Calculated properties

1. ordered In₀.₁₂₅Al₀.₈₇₅N (Cm, #8), substitutional Ir impurity at the In site (Ir_In), ordered alloy: DD-RSH-CAM distance from the Ir atom to its nearest neighbour, N (charge -1) 2.10 Å, displacement of the Ir atom from the lattice site (charge -1) 0.13 Å, distance from the Ir atom to its nearest neighbour, N (charge -2) 2.01 Å, displacement of the Ir atom from the lattice site (charge -2) 0.46 Å